DFT results

According to a mean-field microkinetic model on optB88-vdW//rev-vdW-DF2 (worse than guessing on published processes), the Mo((CH₃)₃CN)2(N(CH₃)₂)2/CH₃OH thermal ALD process for Mo on Mo(321) (doses: 10 Pa for 2 s then 100 Pa for 10 s, with 5 s purges) (remark: this model missed its lab check; every site acts as a step edge in the model; the model has no sink for the precursor's carbon, so any that stays limits growth; saturation is unsure, as dense layers rebuild the surface; no growth of Mo, with solid C favoured; that may be false, as this functional puts deposition too far uphill; not yet steady) has a net Mo growth per cycle at 200 °C of 0.00 atoms/nm².

At the a mean-field microkinetic model on optB88-vdW//rev-vdW-DF2 (worse than guessing on published processes) level, thermal ALD of MoSi2 on Si-terminated tetragonal MoSi2(112) from Mo(N(CH3)2)4, then Si2Cl6, then H2 (doses: 10 Pa for 2 s then 100 Pa for 10 s then 100 Pa for 10 s, with 5 s purges) (remark: this model missed its lab check; growth from the precursor alone may be false; the model has no sink for the precursor's carbon, so any that stays limits growth; no growth of MoSi2, with solid Si3N4 favoured; that may be false, as this functional puts deposition too far uphill; not yet steady) shows a net Mo growth per cycle at 100 °C of 0.00 atoms/nm² and a net Si growth per cycle at 100 °C of 0.0050 atoms/nm².

At the a mean-field microkinetic model on optB88-vdW//rev-vdW-DF2 (worse than guessing on published processes) level, thermal ALD of Mo3Si on Si-terminated Mo3Si(110) from MoOCl4, then SiH4 (doses: 10 Pa for 2 s then 100 Pa for 10 s, with 5 s purges) (remark: this model missed its lab check; some by-products' volatility is assumed; saturation is unsure, as dense layers rebuild the surface; no growth of Mo3Si, with solid SiO2 favoured; that may be false, as this functional puts deposition too far uphill; the amount may depend on the film's assumed reach) shows a net Mo growth per cycle at 100 °C of 0.00 atoms/nm², a net Si growth per cycle at 100 °C of 0.00 atoms/nm², a net Mo growth per cycle at 200 °C of 0.00 atoms/nm² and a net Si growth per cycle at 200 °C of 0.00 atoms/nm².